Calculated properties

Formula; System; Method; Remark; Result
N2H4(ads) on O-precovered Ru(0001) with an O areal density of 11.8 × 10^14 cm⁻²; slab area 1.02 × 10⁻¹⁴ cm² per cell; optB88-vdW//rev-vdW-DF2; the same calculation in rev-vdW-DF2 missed its lab check on clean surfaces; "adsorption energy E_ads (negative = bound) -1.48 eV; adsorption energy difference from the bare surface (positive if weaker) 0.20 eV"
BCl3 on the chlorinated (-111) surface of monoclinic HfO2, carrying 2.3 terminal and 6.9 bridging Cl per nm²; associative (non-dissociative) adsorption at 0.76 nm⁻²; HSE06-D3//r2SCAN+rVV10; not checked against measurements; adsorption energy (negative if bound) -0.45 eV
H2(ads) on I-precovered Ir(111) with an I areal density of 5.8 × 10^14 cm⁻²; slab area 1.03 × 10⁻¹⁴ cm² per cell; RPBE//rev-vdW-DF2; "the same calculation in rev-vdW-DF2 missed its lab check on clean surfaces; an adsorbed state may be short-lived; only a state on top of the layer, and a chemisorbed one may have been missed"; adsorption energy E_ads (negative = bound) 0.04 eV
α-cristobalite SiO2(101) with 4.9 F per nm² and adsorbed SiH4; associative (non-dissociative) adsorption at 0.61 nm⁻²; rev-vdW-DF2//r2SCAN+rVV10; not checked against measurements; adsorption energy (negative if bound) -0.18 eV
N2O on bare TiO2 anatase (101); associative (non-dissociative) adsorption at 0.86 nm⁻²; r2SCAN+rVV10; -; adsorption energy (negative if bound) -0.52 eV
RuO4 on F-terminated monoclinic ZrO2(-111), 18.0 F per nm²; associative (non-dissociative) adsorption at 0.75 nm⁻²; rev-vdW-DF2//r2SCAN+rVV10; "not checked against measurements; the surface is metastable, as it has a lower form"; adsorption energy (negative if bound) -0.42 eV
hydroxylated α-Al2O3(0001) (15.3 bridging OH per nm²) with adsorbed SbI3; associative (non-dissociative) adsorption at 0.73 nm⁻²; ωB97M-V//r2SCAN+rVV10; not checked against measurements; adsorption energy (negative if bound) -1.12 eV
NH3 adsorbed on Mo(110) already carrying 12.5 CO adsorbates per square nanometre; slab area 1.12 × 10⁻¹⁴ cm² per cell; RPBE//rev-vdW-DF2; the same calculation in rev-vdW-DF2 missed its lab check on clean surfaces; "adsorption energy E_ads (negative = bound) 0.25 eV; adsorption energy difference from the bare surface (positive if weaker) 0.91 eV"
NH3 adsorbed on Al/Ir-terminated IrAl(110); -; RPBE//rev-vdW-DF2; the same calculation in rev-vdW-DF2 missed its lab check; adsorption energy E_ads (negative = bound) -0.49 eV
AlH2(CH3) adsorbed on Al/Ni-terminated NiAl(110); -; RPBE//rev-vdW-DF2; the same calculation in rev-vdW-DF2 missed its lab check; "adsorption energy E_ads (negative = bound) -1.59 eV; E_f [reference phases: Al(s), CH4(g), H2(g)] -0.04 eV"
HCl(ads) on β-Si3N4(10-10), surface termination 4.5 NH2/nm² + 4.5 NH/nm²; associative (non-dissociative) adsorption at 0.76 nm⁻²; CCSD(T)-corrected RPA+rSE//r2SCAN+rVV10; "not checked against measurements; at best metastable, as a reacted form is lower in r2SCAN+rVV10"; adsorption energy (negative if bound) -0.19 eV
SiH2I2 adsorbed on clean Si(100)-(2×2), primitive cell, buckled dimers; associative (non-dissociative) adsorption at 0.85 nm⁻²; r2SCAN+rVV10; "this method missed its lab check; at best metastable, as a reacted form is lower in r2SCAN+rVV10"; adsorption energy (negative if bound) -0.82 eV